| Compound | Space group | Theory | Remark | Directionally averaged hole effective mass (harmonic mean) [mₑ] |
|---|---|---|---|---|
| Al4PAs3 | I-42m, No. 121 | WC | - | 0.257 |
| Li2GaO2F | P-3m1 | GGA-PBEsol | doubtful | 1.367 |
| CaSnN2 | I-42d, No. 122 | GGA-PBEsol | - | 0.665 |
| KRbSrCd2S4 | Cm, No. 8 | GGA-PBEsol | doubtful | 1.013 |
| TiAs2O6H2 | P-3, No. 147 | LDA | - | 0.988 |
| Ga2AlAsTe3 | Cm, No. 8 | HSE06 | doubtful | 0.349 |
| RbKBaSrBr6 | R3 | MS-PBEl | doubtful | 8.031 |
| InSeF | C2/m, No. 12 | rSCAN | - | 0.695 |